Calculated properties

Task: estimate the rev-vdW-DF2 result for BH2 adsorbed on Rh(211) with an B precoverage of 10.3 nm⁻² (1.07 nm² cell) (remark: this method missed its lab check on clean surfaces).
Answer: ΔEf [BH3(g)/H2(g) reference] -2.32 eV and shift in adsorption energy vs. the clean surface (positive if weaker) 0.27 eV

Task: estimate the DD-PBE0 result for missing oxygen atom in amorphous In-Ga-Sn oxide with In, Ga and Sn in the atomic ratio 1:1:1 (mean over sites, Fermi level at the conduction band minimum, against ½O2) (remark: a learned potential made the glass; not checked against measurements; some of its traps are shallow in r2SCAN, and may ionise in a larger cell).
Answer: defect formation energy E^f[X^q] for q = 0 3.13 eV

Q: What does HISS give for F interstitial in amorphous In-Ga-O (In:Ga = 1:5) (at a site where it rests at charge -1 as a fluoride ion, with F bonded to Ga at 2.08 Å, Ga at 2.09 Å, Fermi level at the conduction band minimum, against ½F2) (remark: a learned potential made the glass; not checked against measurements; one site in one model; includes a lasting rearrangement of the glass)?
A: The defect formation energy E^f[X^q] for q = -1 is -4.00 eV.

Q: What does HISS give for C on Si's site near the interface of nitrided SiO2 on the polar faces of 4H-SiC (5.6 Å into the amorphous SiO2 from interface 2, the C face, (000-1), of 4H-SiC against nitrided SiO2, at a site bonded to 4 O, Fermi level at the VBM of 4H-SiC, against graphite and Si) (remark: one site in one model; not checked against measurements)?
A: The E^f (q = 0) is 7.38 eV.

Task: estimate the optB88-vdW//rev-vdW-DF2 result for cyclic CH2CH2CHCHCH adsorbed on the Ir(100) surface (remark: the same calculation in rev-vdW-DF2 missed its lab check).
Answer: ΔEf [CH4(g)/H2(g) reference] 3.22 eV

Q: What does r2SCAN give for near-interface Cu_In in an a-HfO2/a-In3GaZn2O8 stack (0.6 Å into the amorphous In3GaZn2O8 from interface 2, at a site bonded to 6 O, Fermi level at the VBM of amorphous In3GaZn2O8, against fcc Cu and tetragonal In) (remark: one site in one model; not checked against measurements)?
A: The E^f (q = -1) is 4.57 eV.

Task: estimate the RPBE//rev-vdW-DF2 result for CH3NC(CH2)N adsorbed on η2-CuAl(001) terminated by Al and Cu (axes b < c < a) (remark: the same calculation in rev-vdW-DF2 missed its lab check).
Answer: formation energy (gas-phase references: CH4, NH3, H2) 3.74 eV

Q: What does HSE06 give for an O vacancy near the interface of Al2O3/SiO2 on the (001) surface of Si (2.6 Å into the amorphous SiO2 from interface 4, the lower (001) face of Si against SiO2, at a site bonded to 2 Si, Fermi level at the VBM of Si, against O2 molecules) (remark: one site in one model; not checked against measurements)?
A: The E^f (q = 0) is 5.50 eV.

Task: estimate the HISS result for C on Si's site near the interface of SiO2 on Si(001) (model 3) (1.4 Å into the amorphous SiO2 from interface 2, at a site bonded to 4 O, Fermi level at the VBM of Si, against graphite and Si) (remark: one site in one model; not checked against measurements).
Answer: E^f (q = 0) 7.88 eV and E^f (q = -1) 10.89 eV

Task: estimate the r2SCAN result for interstitial H near the pseudomorphic Al0.25Ga0.75As/GaAs(001) interface (2.8 Å into the Al0.25Ga0.75As from interface 1, bonded to 1 As + 1 Ga at charge +1, bonded to 1 Al at charge -1, Fermi level at the VBM of GaAs, against H2 molecules) (remark: one site in one model; not checked against measurements).
Answer: E^f (q = 0) 1.92 eV and E^f (q = -1) 1.90 eV

Q: What does HSE06 give for an In vacancy close to the interface between HfO2 and the In-terminated InAs(001) surface (6.7 Å into the InAs from interface 2, the lower cation-terminated (001) face of InAs against HfO2, at a site bonded to 4 As, Fermi level at the VBM of InAs, against tetragonal In) (remark: one site in one model; a broken-symmetry spin state; a hybrid's energy for a metal is a doubtful reference; not checked against measurements)?
A: The E^f (q = -1) is 4.06 eV.

Task: estimate the r²SCAN+rVV10//rev-vdW-DF2 result for AlHBr adsorbate on D0₂₃-type ZrAl3(110), Al termination (remark: the same calculation in rev-vdW-DF2 missed its lab check).
Answer: ΔE_form with Al(s) and HBr(g) as reference states -2.00 eV

Q: What does RPBE//rev-vdW-DF2 give for SiH3SiH2SiH2 at Si-terminated MoSi2(112) (tetragonal polymorph) precovered by 2.4 (CH3)3CN per nm² (1.65 nm² cell) (remark: the same calculation in rev-vdW-DF2 missed its lab check on clean surfaces)?
A: The ΔEf [SiH4(g)/H2(g) reference] is 0.70 eV.

Q: What does rev-vdW-DF2 give for an atom of hydrogen bound to the silicon-terminated (10-12) face of NbSi2 already covered with 13.7 fluorine atoms per square nanometer (1.53 nm² cell) (remark: this method missed its lab check on clean surfaces; the surface itself rearranges; may include a further rebuilding of the surface)?
A: The H2(g)-referenced formation energy is -0.27 eV and the shift in adsorption energy vs. the clean surface (positive if weaker) is 0.18 eV.

Q: What does rev-vdW-DF2 give for further O atom added to Ru(10-15) with an existing O coverage of 11.8 atoms nm⁻² (1.35 nm² cell) (remark: this method missed its lab check on clean surfaces; the layer rearranges into a higher form than its reference, and a lower one may exist; the search may have missed a lower arrangement of the layer)?
A: The ΔEf [H2O(g)/H2(g) reference] is 0.94 eV and the shift in adsorption energy vs. the clean surface (positive if weaker) is 1.72 eV.

Task: estimate the rev-vdW-DF2 result for Mo(PF3)5 adsorbed on Mo(110) with an O precoverage of 6.8 nm⁻² (1.75 nm² cell) (remark: this method missed its lab check on clean surfaces; a bond is so stretched that an adsorbate may be little more than its pieces).
Answer: energy of formation from Mo(s), HF(g), PH3(g) and H2(g) -10.04 eV

Q: What does HISS give for near-interface H interstitial in Si4O5N2/Si(001) (4.3 Å into the amorphous Si4O5N2 from interface 1, bonded to 1 N at charge +1, bonded to 1 Si at charge -1, Fermi level at the VBM of Si, against H2 molecules) (remark: one site in one model; its depth differs with its charge; not checked against measurements)?
A: The E^f (q = +1) is 0.47 eV.

Q: What does HSE06 give for an As vacancy near the interface of pseudomorphic In0.5Ga0.5As on InP(001) (9.6 Å into the In0.5Ga0.5As from interface 2, at a site bonded to 2 Ga + 2 In, Fermi level at the VBM of In0.5Ga0.5As, against grey As) (remark: one site in one model; not checked against measurements)?
A: The E^f (q = +3) is 2.63 eV, the E^f (q = +2) is 2.65 eV, the E^f (q = +1) is 2.10 eV, the E^f (q = 0) is 2.88 eV and the E^f (q = -2) is 4.72 eV.

Task: estimate the HSE06 result for near-interface H interstitial in HfO2/Ge(001) (0.5 Å into the Ge from interface 2, the lower (001) face of Ge against HfO2, bonded to 1 O at charge +1, bonded to 1 O at charge -1, Fermi level at the VBM of Ge, against H2 molecules) (remark: one site in one model; the H stays a proton, with its electrons on the stack's own atoms; its depth differs with its charge; not checked against measurements).
Answer: E^f (q = -1) 0.19 eV

Task: estimate the HISS result for a Ga vacancy near the interface of SiO2 on polar Al0.25Ga0.75N (5.8 Å into the Al0.25Ga0.75N from interface 1, the metal face, (0001), of Al0.25Ga0.75N against SiO2, at a site bonded to 4 N, Fermi level at the VBM of Al0.25Ga0.75N, against α-Ga) (remark: one site in one model; not converged with the cell's size; an unsure charge correction; a hybrid's energy for a metal is a doubtful reference; not checked against measurements).
Answer: E^f (q = -2) 11.26 eV and E^f (q = -3) 13.89 eV

Task: estimate the optB88-vdW//rev-vdW-DF2 result for atomic H adsorbed on Al-terminated θ-CuAl2(001) precovered with 21.9 H per nm² (1.46 nm² cell) (remark: the same calculation in rev-vdW-DF2 missed its lab check on clean surfaces; the surface itself rearranges).
Answer: H2(g)-referenced formation energy 0.31 eV and shift in adsorption energy vs. the clean surface (positive if weaker) 0.45 eV

Q: What does optB88-vdW//rev-vdW-DF2 give for atomic H adsorbed on Al/Ir-terminated IrAl(110) precovered with 7.8 CH3 per nm² (1.02 nm² cell) (remark: the same calculation in rev-vdW-DF2 missed its lab check on clean surfaces)?
A: The H2(g)-referenced formation energy is -0.30 eV and the shift in adsorption energy vs. the clean surface (positive if weaker) is 0.27 eV.

Task: estimate the RPBE//rev-vdW-DF2 result for cyclo[C(CHCH2)CHCHCHCH]/Ni2Al3(10-11) adsorption system (Al-terminated surface) (remark: the same calculation in rev-vdW-DF2 missed its lab check).
Answer: ΔEf [CH4(g)/H2(g) reference] 7.76 eV

Task: estimate the r2SCAN result for V_O near the HfO2/GaAs(110) interface (0.8 Å into the amorphous HfO2 from interface 1, the upper (110) face of GaAs against HfO2, at a site bonded to 1 Ga + 2 Hf, Fermi level at the VBM of GaAs, against O2 molecules) (remark: one site in one model; not checked against measurements).
Answer: E^f (q = +1) 5.71 eV and E^f (q = 0) 5.23 eV